Computed values

Within PBEsol, antisite mixing between the sublattices of Sc2Al (#194) (chemical long-range order 0.76 on a scale from 0 for random to 1 for ordered) is found to have a minimum interatomic distance r_min for Al-Al pairs of 2.60 Å, a shortest Al–Sc distance of 2.74 Å and a minimum interatomic distance r_min for Sc-Sc pairs of 2.80 Å.